## Sc$_{6}$PAs$_{5}$ (010) [C2/m, #12], thickness t = 5.7 Å
DFT (LDA) results
calculated bandgap energy: 0.00 eV

## Ni$_{13}$V$_{2}$ [P$\bar{1}$, #2], neutral missing Ni atom (Va$_{Ni}$) (site 4 of 7), Ni-rich limit, 30-atom supercell
MACE-MPA-0 (machine-learned potential) results
formation energy E$_{f}$: 1.67 eV

## Li$_{2}$TeI$_{6}$, Se dopant on a Te site (Se$_{Te}$) in a sheet, substituted fraction x = 1/7
DFT-HSE06 results
remark: doubtful: it includes the strain energy of another functional's geometry
energy of substitution: 1.15 eV

## TbNbO4 [C2/c], (010) surface, 5.5 Å film
DFT-PBEsol results
net magnetization: 1.00 μB per atom

## Pd4BiAs3 [Imm2], (010) surface, 6.0 Å film
DFT-r2SCAN results
work function: 5.08 eV

## MgCaBa$_{6}$ (100) [I4/mmm, #139], thickness t = 15.9 Å
DFT (LDA) results
work function: 1.05 eV

## GaAuMg$_{2}$Se$_{4}$ (100) [I$\bar{4}$2m, #121], thickness t = 14.8 Å
DFT-HSE06 results
mean nearest-neighbour (NN) spacing: 2.432 Å
slab thickness between the outermost nuclei: 15.39 Å
closest atom–atom distance: 2.309 Å

## RhYBC [P4/nmm, #129], N dopant on a C site (N$_{C}$), substituted fraction x = 1/8
TM results
average DOS within approximately ±0.4 eV of the Fermi level: 0.408 states/eV per atom

## BiSnCs (10$\bar{1}$0) [P6$_{3}$mc, #186], thickness t = 15.8 Å
DFT-PBEsol results
work function: 3.02 eV

## Ga$_{7}$Te$_{10}$ [R32, #155]
evGW0@r2SCAN results
calculated maximum bandgap in the neighbourhood of the Fermi energy: 1.829 eV
calculated energy gap between occupied and unoccupied states: 1.829 eV

## RuCoYGe$_{2}$ (100) [I$\bar{4}$m2, #119], thickness t = 10.1 Å
DFT-PBEsol results
calculated bandgap energy: 0.00 eV

## ZrGe$_{2}$N$_{4}$ [R3m, #160], Sn dopant on a Ge site (Sn$_{Ge}$) (3-fold site), substituted fraction x = 1/8
OFR2 results
remark: doubtful: it includes the strain energy of another functional's geometry
energy of substitution: 0.10 eV

## Al$_{2}$Tb [Fd$\bar{3}$m, #227]
DFT-HSE06 results
average DOS within approximately ±0.4 eV of the Fermi level: 1.193 states/eV per atom
degree of spin polarisation around E$_{F}$: -75.76 %
maximum site-projected spin moment: 6.697 μ_B

## GaCu$_{2}$Ni$_{3}$ [Cmmm, #65], neutral Ga on the Cu site (Ga$_{Cu}$), 36-atom supercell
DFT-PBEsol results
average DOS within approximately ±0.4 eV of the Fermi level: 0.611 states/eV per atom

## Rb2MgZn2Se4 [C2/m], (010) surface, 4.0 Å film
DFT-PBEsol results
EA: 2.75 eV

## Sn$_{4}$Co (110) [Ccce, #68], thickness t = 8.2 Å
DFT-HSE06 results
calculated bandgap energy: 0.00 eV

## TlCNS (010) [Pbcm, #57], thickness t = 10.0 Å
DFT-PBEsol results
surface energy σ: 0.15 J/m2

## AgSc$_{4}$Mg [P4/mmm, #123]
DFT-PBEsol results
formation energy per atom: -0.08 eV atom⁻¹

## ordered Cs$_{0.5}$Rb$_{0.5}$Li$_{2}$Sb [Pmm2, #25], neutral Rb self-interstitial (Rb$_{i}$), 32-atom supercell
TASK results
remark: doubtful: the run may have ended in a false, metastable or unconverged electronic or spin state
total spin magnetic moment of the cell: 0.978 μ_B
maximum site-projected spin moment: 0.022 μ_B

## GaHg$_{2}$V [P4/mmm, #123]
PET-OMat-S (machine-learned potential) results
bulk modulus B: 58 GPa

## Al$_{3}$Co$_{3}$NbTa [P4mm, #99], neutral Ta on the Nb site (Ta$_{Nb}$), 32-atom cell, chemical potentials of the pure elements
DFT-PBEsol results
formation energy E$_{f}$: 0.17 eV

## LaFI$_{2}$ [P6$_{3}$/mmc, #194]
rVV10 results
remark: doubtful: it includes the strain energy of another functional's geometry
formation energy per atom: -2.77 eV atom⁻¹

## GaZn$_{3}$Ca (100) [I4mm, #107], thickness t = 8.3 Å
HISS results
remark: doubtful: it includes the strain energy of another functional's geometry
surface energy σ: 0.94 J/m2

## SnFeLa$_{2}$O$_{6}$ (11$\bar{2}$0) [R$\bar{3}$, #148], thickness t = 8.7 Å
HSEsol results
remark: not the ground state
net magnetization: 0.47 μB per atom